Computed values

Calculations on the (131) surface of PrNiSn2 in Cmcm (ISPIN = 1) with r2SCAN yield a surface energy of 0.88 J/m2. Calculations on the (131) surface of La4PdO8 in Cmmm with r2SCAN+U+rVV10 (remark: may be polar) yield a surface energy of 1.68 J/m2. With r2SCAN, we obtain for the (116) surface of YCo2B2 in I4/mmm (ISPIN = 1) a surface energy of 2.31 J/m2. With r2SCAN+rVV10, we obtain for the (011) surface of PtIn32As7P24 in Cmm2 a surface energy of 0.98 J/m2.